Simulation summary

We ran rev-vdW-DF2 on the reaction Ti(N(CH3)2)2Cl2* → Ti(N(CH3)2)2Cl* + Cl* on Si/Ti-terminated Ti5Si3(0001) (remark: the program warned about an electronic state; the barrier may be far too high, as the path may not begin at the reactant's lowest pose; it probably has a faster way to split) and found that its length of the breaking Ti-Cl bond in the transition state is 3.01 angstrom, its magnitude of the imaginary vibrational wavenumber at the saddle point, slab kept rigid is 69 cm⁻¹, its net Bader charge of the adsorbate at the transition state is -0.71 e and its ZPE difference between transition state and initial state is -0.06 eV.